DFT results

| formula | space group | system | method | remark | result |
|---|---|---|---|---|---|
| zinc-blende GaAs | F-43m | C on As's site next to Se on As's site, charge 0, Cs symmetry | DFT-r2SCAN | - | mean bond length d_C–Ga from the defect C to its 4 nearest Ga atoms (64-atom host supercell, 1×1×1 k-mesh) 2.052 Å; total spin magnetic moment 0 Bohr magnetons |
| reaction Ir(MeCp)(chd)* → Ir(chd)* + (MeCp)* on Ir(111) precovered with 5.6 CO per nm² | - | 1.61 nm² cell, chd: 1,3-cyclohexadiene | harmonic transition-state theory on rev-vdW-DF2 | this method missed its lab check on clean surfaces' barriers; DFT didn't follow the whole path | log10 of the backward rate constant in site⁻¹ s⁻¹ at 300 °C and unit coverages -17.1 |
| amorphous InGaZnO_x (In/Ga/Zn molar ratio 2/1/3) | - | Zn atom (bonded to 4 O; 3.64 Å from the defect) at an O vacancy (charge +2; the missing O was bonded to 2 In and 1 Zn; nearest metals Zn at 2.3 Å, In at 2.3 Å, In at 2.8 Å, In at 3.1 Å and In at 3.2 Å) | DFT-r2SCAN | such values missed their lab check; a learned potential made the glass; the sign means little, as η is near 1 | zinc-67 quadrupolar coupling C_Q -11.9 MHz; EFG tensor asymmetry 0.97 |
| β-Ga2O3 | - | (H_{i}–Fe_{Ga}) defect complex, 6-fold O-coordinated Ga site, mean distance 2.00 Å, total magnetic moment 5 μB for q = +1 and 4 μB for q = 0, metastable configuration for q = +1 | HISS + one-dimensional multiphonon theory with HSE06 coupling | other routes probably dominate; such values missed their lab check badly, and real capture can be far faster | electron-capture cross section of the +1 charge state at room temperature, direct multiphonon process 1.1e-18 cm² |
| interstitial Fe near the Si4O5N2/Si(001) interface | - | 0.2 Å into the Si from interface 2, bonded to 1 N + 4 Si at charge +2, bonded to 1 N + 5 Si at charge -1 | DFT-HSE06 | one site in one model; includes a wider rearrangement of the stack; not converged with the cell's size | effective correlation energy U for defect charge q = +1 2.19 eV; effective correlation energy U for defect charge q = 0 0.83 eV |
| NO on S's site in free-standing monolayer 1T-SnS2 | - | - | DFT-HSE06 | the same atoms are lower as another defect; such values missed their lab check | (+1/0) thermodynamic transition level above the valence band edge 0.73 eV; (+1/0) thermodynamic transition level below the conduction band edge 1.79 eV; (+1/0) charge transition level relative to the vacuum level -6.71 eV |
| non-crystalline Ga-Zn oxide of metal composition Ga:Zn = 2:1 | - | O atom (neighbours Ga at 1.89 Å (which has 4 O), Ga at 1.90 Å (4 O), Ga at 2.00 Å (5 O)), defect-free quenched configuration #7, spectral broadening 1 eV, measured ZnO peak used as the energy calibration standard | r2SCAN with a full core hole | such values missed their lab check; a learned potential made the glass | photon energy at which the O K-edge absorption cross section first reaches 0.25 Mb 532.78 eV; O K-edge XAS centroid (528–548 eV) 538.51 eV; energy position of peak 1 of 3 in the O K-edge X-ray absorption near-edge structure 534.1 eV; position of the 2nd of 3 oxygen K-edge absorption peaks 537.2 eV; oxygen K-edge NEXAFS peak position (3rd peak out of 3) 540.3 eV |
| shorted MIM capacitor with a wurtzite Al0.67Sc0.33N(0001) dielectric and W(110) electrodes | - | 10 cation monolayers, alloy ordered with zigzag chains of the minor cation, misfit taken up by straining the bcc W, atomically abrupt interfaces, no domain walls | PBEsol on r2SCAN+rVV10 geometries | not checked against measurements | out-of-plane electric field E_film (negative if opposed to the polarization P) 2.1 MV/cm |
| aqueous [Ru(NH3)4(H2O)2]⁴⁺ | - | octahedral, triplet | B3LYP-D4/C-PCM with no outer waters | - | shortest Ru–N(ammine) bond length 2.063 Å; longest Ru–NH3 bond distance 2.092 Å; Ru–Ow bond distance 2.009 Å |
| monoclinic HfO2 | P21/c, No. 14 | (Sr_{Hf}–Sn_{Hf}) defect complex, lowest-energy configuration for each charge state | DFT-r2SCAN | not checked against measurements | lowest principal value of the elastic dipole tensor for q = -2, EF = E_VBM (positive = expansive) 14.1 eV; median eigenvalue of Pij for q = -2 and EF = Ev (positive = lattice expansion) 16.8 eV; highest principal component of the elastic dipole tensor, P_max (charge state -2, Fermi level at the valence band maximum, positive for expansion of the host) 32.0 eV |
| rutile (TiO2) | - | Au_{Ti}, spin moment 1 μB at q = 0, 0 μB at q = -1, metastable structure at q = 0 and -1 | HISS | one charge is never the lowest (negative U); depends on the cell's size; a lower state was found; such values missed their lab check | full width at half maximum of the emission band at 0 K for electron capture at charge 0 0.60 eV |
| hexagonal GaN | - | (Be_{i}–Ca_{Ga}) defect complex, charge +1, C1 but nearly Cs symmetry, local vibrational mode: the highest of 9 found about its light atoms, mainly a stretch of N-Be | DFT-r2SCAN | further local modes may be missing | harmonic ¹⁴N → ¹⁵N isotope shift for an N atom 1.59 Å from the defect Be atom -9.4 cm-1 |